Calculated properties

Task: estimate the r²SCAN result for the (011) face of orthorhombic Ta₃W intermetallic [#71].
Answer: E_surf 3.03 J m⁻²

Q: What does r²SCAN give for the (111) face of cubic praseodymium europium ruthenium hydride PrEuRuH₆ [#216]?
A: The r2SCAN E_ads(H₂, molecular) is -0.11 eV.

Q: What does HSE06 give for chalcopyrite CdGeAs₂?
A: The computed electronic band gap is 0.44 eV.
Experimentally, it has a band gap of 0.53 eV (0 K).

Task: estimate the HSE06 result for B-Nb2O5 [C2/c].
Answer: computed electronic band gap 4.07 eV
In experiments on Nb2O5 (phase not stated), the band gap is 3.4 eV (approximate).

Q: What does r²SCAN give for orthorhombic vanadium germanide V₁₁Ge₈ [#62]?
A: The volume per atom is 14.1 Å³ per atom.

Task: estimate the r2SCAN+rVV10 result for the (301) face of orthorhombic Sc₂Al₃ intermetallic [#43].
Answer: E_surf 1.72 J m⁻²

Q: What does HSE06 give for monoclinic barium lead oxide BaPbO₂ [#15]?
A: The computed minimum direct energy gap is 2.50 eV.

Q: What does r²SCAN give for Ca12PdV7O32 [P1]?
A: The computed electronic band gap is 0.86 eV.

Q: What does r2SCAN+rVV10 give for Hg7Cd8PtTe8S8 [P1]?
A: The magnetization M is 0.00 μ_B/atom.

Q: What does the study of a defect (r2SCAN, against HSE06's band edges, with one trapped carrier's self-interaction removed) give for the point defect Au_Mg in tetragonal magnesium beryllium selenide MgBeSe₂ [#122]?
A: The defect formation energy at mid-gap under the most favorable growth conditions is 0.52 eV.

Q: What does r²SCAN give for the (101̄) face of monoclinic hafnium titanium nitride HfTi₅N₆ [#12]?
A: The E_surf is 1.51 J m⁻².

Q: What does r2SCAN+rVV10 give for tetragonal lead lanthanum telluride PbLa₂Te₄ [#122]?
A: The incompressibility is 50 GPa.